Computed values

CoNaNiO6V in No. 5 by r2SCAN+U -> mean atomic volume 12 Å3/atom